Ga2AlBN4 (P-42m), +2.25% biaxial strain in the (001) plane / GGA-PBEsol / transverse speed of sound in a polycrystal 5.237 km/s / elastic Debye temperature 807.4 K
YLuV2O8 (I-4m2) / DFT-LDA / transverse speed of sound in a polycrystal 3.208 km/s / elastic Debye temperature 463.1 K
Ga₂AlP₂Sb (I4̄m2) / DFT-LDA / transverse speed of sound in a polycrystal 3.135 km/s / elastic Debye temperature 368.5 K
ScInAlN3 (P3m1), +2% uniaxial strain along [0001] / GGA-PBEsol / transverse speed of sound in a polycrystal 4.536 km/s / elastic Debye temperature 678.1 K
Cu₃Al₂InO₆ (C2/m) / PET-OMAD-S (machine-learned potential) / transverse speed of sound in a polycrystal 3.313 km/s / elastic Debye temperature 496.4 K
Zn₄Se₃O (P4̄3m) / PET-OMAD-S (machine-learned potential) / transverse speed of sound in a polycrystal 2.369 km/s / elastic Debye temperature 294.9 K
GeC (germanium carbide) (R3̄m), uniaxial [0001] strain of +2.4% / GGA-PBEsol / transverse speed of sound in a polycrystal 4.783 km/s / elastic Debye temperature 674.6 K
ordered In₀.₅Al₀.₅N (P3m1) / GGA-PBEsol / transverse speed of sound in a polycrystal 3.726 km/s / elastic Debye temperature 527.9 K
ordered Mg₀.₅Cd₀.₅Te (Cm) / GGA-PBEsol / transverse speed of sound in a polycrystal 1.589 km/s / elastic Debye temperature 164.6 K
AlBAs₂ (R3m), (0001) in-plane biaxial strain of -0.8% / GGA-PBEsol / transverse speed of sound in a polycrystal 3.751 km/s / elastic Debye temperature 472.9 K
LiBO₂ (lithium metaborate) (I4̄2d), (001) in-plane biaxial strain of -0.75% / GGA-PBEsol / transverse speed of sound in a polycrystal 6.283 km/s / elastic Debye temperature 1076 K
BaSrCd₄As₄ (C2/m) / GGA-PBEsol / transverse speed of sound in a polycrystal 2.143 km/s / elastic Debye temperature 239.7 K
Ta2TiB6 (R-3m) / PET-OMAD-S (machine-learned potential) / transverse speed of sound in a polycrystal 4.643 km/s / elastic Debye temperature 736.7 K
ordered Cd₀.₇₅Hg₀.₂₅Te (P4̄3m) / PET-OMAD-S (machine-learned potential) / transverse speed of sound in a polycrystal 1.404 km/s / elastic Debye temperature 144.8 K
GeSi3 (P3m1), -2% biaxial strain in the (0001) plane / GGA-PBEsol / transverse speed of sound in a polycrystal 4.292 km/s / elastic Debye temperature 523.3 K
NaLi₅S₃ (Imm2) / PET-OMat-S (machine-learned potential) / transverse speed of sound in a polycrystal 3.291 km/s / elastic Debye temperature 425.2 K
ordered Na₀.₅Li₀.₅Cl (P4/mmm) / GGA-PBEsol / transverse speed of sound in a polycrystal 2.918 km/s / elastic Debye temperature 358.7 K
GaBP₂ (P4̄m2) / optB88-vdW / transverse speed of sound in a polycrystal 4.696 km/s / elastic Debye temperature 613.2 K
BeAl2Rh3 (P-3m1) / PET-OMAD-S (machine-learned potential) / transverse speed of sound in a polycrystal 3.453 km/s / elastic Debye temperature 496.2 K
InAl₂P₂As (I4̄m2) / SCAN / transverse speed of sound in a polycrystal 3.004 km/s / elastic Debye temperature 353.1 K
Cs₂RbCl₃ (P3̄m1) / GGA-PBEsol / transverse speed of sound in a polycrystal 1.646 km/s / elastic Debye temperature 170.9 K
Mg8Sn3Si (Pm-3m) / PET-OMAD-S (machine-learned potential) / transverse speed of sound in a polycrystal 2.833 km/s / elastic Debye temperature 322.3 K
Mg₄Ag₃PdSb₄ (P4̄3m) / PET-OMAD-S (machine-learned potential) / transverse speed of sound in a polycrystal 1.800 km/s / elastic Debye temperature 215.3 K
Cd4Te3Se (Cm) / PET-OMAD-S (machine-learned potential) / transverse speed of sound in a polycrystal 1.505 km/s / elastic Debye temperature 157.8 K
ordered NaBr₀.₂₅Cl₀.₇₅ (Pm3̄m) / PET-OMAD-S (machine-learned potential) / transverse speed of sound in a polycrystal 2.414 km/s / elastic Debye temperature 280.0 K
rutile germanium dioxide, (001) in-plane biaxial strain of +0.75% / GGA-PBEsol / transverse speed of sound in a polycrystal 4.594 km/s / elastic Debye temperature 716.0 K; vs observed: unstrained GeO2 (rutile, P42/mnm): transverse speed of sound 4.9 km/s (298 K); unstrained GeO2 (tetragonal, P42/mnm): Debye temperature 870 K
dolomite-type MgCdC2O6 (R-3) / PET-OMAD-S (machine-learned potential) / transverse speed of sound in a polycrystal 3.401 km/s / elastic Debye temperature 520.1 K
B₃SbAs₂ (Imm2) / PET-OMAD-S (machine-learned potential) / transverse speed of sound in a polycrystal 3.997 km/s / elastic Debye temperature 533.7 K
Ga₂AlPSb₂ (I4̄m2) / GGA-PBEsol / transverse speed of sound in a polycrystal 2.690 km/s / elastic Debye temperature 301.3 K
ordered Cd₀.₇₅Hg₀.₂₅S (P4̄3m) / PET-OMAD-S (machine-learned potential) / transverse speed of sound in a polycrystal 1.722 km/s / elastic Debye temperature 198.1 K
ordered AlSb₀.₅P₀.₅ (P4̄m2) / GGA-PBEsol / transverse speed of sound in a polycrystal 3.195 km/s / elastic Debye temperature 364.4 K
Mg3PbSe4 (Pm-3m) / GGA-PBEsol / transverse speed of sound in a polycrystal 2.591 km/s / elastic Debye temperature 301.8 K